Calculated properties

With r2SCAN+rVV10, we obtain for a freestanding HfO2 membrane with (001) faces and 8 cation layers, derived from the polar oIII polymorph (Pca2_1) (polar axis c, with 1 × (F⁻ added on the positive face and O replaced by F on the negative face) per 26 Å² cell) (remark: not checked against measurements) a mean cation Bader charge in cation layer 1 (counted from the polarization's positive face) of 2.63 e, a mean cation Bader charge in cation layer 2 (counted from the polarization's positive face) of 2.66 e, a mean cation Bader charge in cation layer 3 (counted from the polarization's positive face) of 2.66 e, a mean cation Bader charge in cation layer 4 (counted from the polarization's positive face) of 2.66 e, a mean cation Bader charge in cation layer 5 (counted from the polarization's positive face) of 2.66 e and a mean cation Bader charge in cation layer 6 (counted from the polarization's positive face) of 2.66 e. Calculations on an m-ZrO2 (111) slab in vacuum (P21/c, 5 cation layers) (at +3% biaxial strain, bare) with r2SCAN+rVV10 (remark: not checked against measurements) yield a mean cation Bader charge in cation layer 1 (counted from the surface, mean of both faces) of 2.62 e, a mean cation Bader charge in cation layer 2 (counted from the surface, mean of both faces) of 2.67 e and a mean cation Bader charge in cation layer 3 (counted from the surface, mean of both faces) of 2.67 e. With r2SCAN+rVV10, we obtain for a free-standing (011) film of 7 cation layers cut from non-polar orthorhombic (Pbcn) Hf0.5Zr0.5O2 (indexed on a 4.9 × 5.7 × 5.2 Å cell, Hf and Zr in alternate planes, bare) (remark: not checked against measurements) a mean cation Bader charge in cation layer 1 (counted from the face with the higher vacuum level) of 2.57 e, a mean cation Bader charge in cation layer 2 (counted from the face with the higher vacuum level) of 2.65 e, a mean cation Bader charge in cation layer 3 (counted from the face with the higher vacuum level) of 2.68 e, a mean cation Bader charge in cation layer 4 (counted from the face with the higher vacuum level) of 2.67 e, a mean cation Bader charge in cation layer 5 (counted from the face with the higher vacuum level) of 2.67 e and a mean cation Bader charge in cation layer 6 (counted from the face with the higher vacuum level) of 2.65 e. Calculations on a freestanding anatase (I41/amd) TiO2 (101) slab with 4 cation layers (2×1 cell, with 2 NH3 taken up on each face per 39 Å² cell) with r2SCAN+rVV10 (remark: not checked against measurements) yield a mean cation Bader charge in cation layer 1 (counted from the surface, mean of both faces) of 2.32 e and a mean cation Bader charge in cation layer 2 (counted from the surface, mean of both faces) of 2.36 e.